Compound & Space group & Case & Method & Remark & Result \\
\hline
hexagonal CaAuAs & No. 194 & - & DFT-r2SCAN & - & minimum Au–As interatomic distance 2.55 Å; minimum Ca–Au interatomic distance 3.23 Å \\
CoMn2SiO4 & Cm & - & r²SCAN+U and HSE06 & signs depend on the cell's orientation & piezoelectric constant d31 -3.9 pC/N; piezoelectric constant d32 -4.7 pC/N; piezoelectric constant d33 12.5 pC/N; piezoelectric constant d35 -4.5 pC/N \\
orthorhombic Li$_{3}$FeN$_{2}$ (lithium iron nitride) & No. 72 & - & r²SCAN and HSE06 & - & optical permittivity ε$_{opt}$ 5.55; phonon contribution to the static permittivity 5.07; n 2.36; birefringence magnitude 0.493; sub-gap reflectivity R 0.163; α$_{el}$ 7.92 Å³ per formula unit \\
SrCa2(TeO3)3 & P21 & - & DFT-r2SCAN & without LO-TO splitting & highest optical phonon frequency at Γ 802 cm-1 \\
cubic Ta$_{3}$SiN$_{4}$ & No. 221 & - & DFT-r2SCAN & has imaginary modes & most negative phonon frequency -618 cm-1; maximum phonon wavenumber 606 cm-1 \\
Zr5Ti7O24 & P2 & - & DFT-r2SCAN & - & average volume per atom 11 Å^3/atom \\
tetragonal Ag$_{2}$BeSnS$_{4}$ & No. 82 & electron transport & HSE06 + SOC & - & thermoelectric power (TEP) at 900 K with doping of 1e+18 per cubic centimetre -457 μV/K; thermoelectric power (TEP) at 900 K with doping of 1e+19 per cubic centimetre -264 μV/K; thermoelectric power (TEP) at 900 K with doping of 1e+20 per cubic centimetre -111 μV/K \\
hexagonal NbP (niobium phosphide) & No. 187 & - & DFT-r2SCAN & - & Nb c-axis RMS displacement at 298 K 0.047 Å; r.m.s. amplitude of thermal vibration of Nb transverse to the c-axis at T = 298 K 0.053 Å; P c-axis RMS displacement at 298 K 0.058 Å; r.m.s. amplitude of thermal vibration of P transverse to the c-axis at T = 298 K 0.061 Å \\
paraelectric antimony sulfide iodide & - & temp. 300 K & r²SCAN+rVV10 & - & heat-carrier mean free path (median) 12 nm; median v$_{g}$ (heat carriers) 1.5 km/s; τ$_{median}$ of heat-conducting phonons 8.2 ps \\
monoclinic ordered In$_{0.5}$Ga$_{0.5}$F$_{2}$ & No. 15 & - & DFT-r2SCAN & without LO-TO splitting & highest optical phonon frequency at Γ 596 cm-1 \\
rhombohedral NaBa$_{3}$IrO$_{6}$ & No. 167 & - & DFT-r2SCAN & - & single-axis rms displacement u$_{rms}$ (Na, 0 K) 0.061 Å; single-axis rms displacement u$_{rms}$ (Ba, 0 K) 0.036 Å; single-axis rms displacement u$_{rms}$ (Ir, 0 K) 0.027 Å; single-axis rms displacement u$_{rms}$ (O, 0 K) 0.059 Å \\
trigonal BaZnBe$_{2}$(BO$_{3}$)$_{2}$F$_{2}$ & No. 147 & - & DFT-r2SCAN & - & maximum phonon wavenumber 1381 cm-1; zone-center wavenumber ν$_{LO}$ of the highest longitudinal mode 1381 cm-1; mean phonon frequency 519 cm-1; Debye temperature θ$_{D}$ from the average phonon frequency 996 K; largest phonon band gap 231 cm-1; energy of zero-point lattice vibrations 96.6 meV/atom \\
NaSrCrF6 & P21/c & - & r²SCAN+U & - & sodium phonon band centre 173 cm-1; strontium phonon band centre 137 cm-1; chromium phonon band centre 349 cm-1; fluorine phonon band centre 287 cm-1 \\
Sc2InS & R-3m & - & DFT-r2SCAN & - & Drude plasma frequency 3.8 eV; root-mean-square Fermi velocity 0.48 ×10⁶ m/s; density of states at the Fermi level for both spins 0.49 per eV per atom; electron-phonon coupling strength 0.32; transport e-ph coupling strength (λ$_{tr}$) 0.37; phonon energy at 50% of the integrated transport EPC strength λ$_{tr}$ 14 meV \\
scheelite-type sodium pertechnetate & - & - & DFT-r2SCAN & - & total (electronic + ionic) dielectric constant 7 \\
trigonal ordered CdSe$_{0.5}$S$_{0.5}$ & No. 156 & - & r²SCAN and r²SCAN+rVV10 & - & total (electronic + ionic) dielectric constant 9 \\